DFT results

rVV10 run on Zr5Se6Te4 [P-3m1], -0.5% biaxial strain in the (0001) plane finished: computed E_gap = 0.00 eV
PET-OMAD-S (machine-learned potential) run on Au₁₂SnZn₃ [P4/mmm, tetragonal] finished: lowest zone-centre optic mode frequency (negative when imaginary) = 17.76 cm⁻¹
r²SCAN+D3(BJ) run on C32H26N2O4 [P-1] (remark: doubtful: the cell isn't fully relaxed) finished: bulk modulus B_0 = 14 GPa
r²SCAN run on Cd₅Cu [Cmmm, orthorhombic] finished: volume per atom = 19.6 Å3/atom
GGA-PBEsol run on Cu₃NbV₂ [P4/mmm, tetragonal] (remark: without LO-TO splitting) finished: highest phonon wavenumber at q = 0 (without LO–TO splitting) = 274 cm⁻¹
LDA run on Cl₂NbSe₂, nanosheet, +2% in-plane uniaxial strain perpendicular to the shortest lattice vector, other dimensions fixed finished: VBM depth below vacuum = 5.47 eV
SevenNet-l3i5 (machine-learned potential) run on Al₂Co₃Mn [P3̄m1, trigonal] finished: volume per atom = 11.6 Å3/atom
vdW-DF-C09 run on CuS₃Ti [P2₁/m, monoclinic] finished: computed E_gap = 0.00 eV